DFT results

| Crystal | Space group | System | Theory | Result |
|---|---|---|---|---|
| Hg2Mg2Se3Te | P-4m2 | +1.6% biaxial strain in the (100) plane | DFT-HSE06 | lowest q = 0 optical phonon frequency ν_opt (minus sign if imaginary) 19.00 cm^-1 |
| CdI2-type hafnium disulfide | - | +2% uniaxial strain along [1-100] | r2SCAN+rVV10 | strain energy 3.882 meV atom⁻¹; σ_uniaxial (tensile > 0) 2.823 GPa |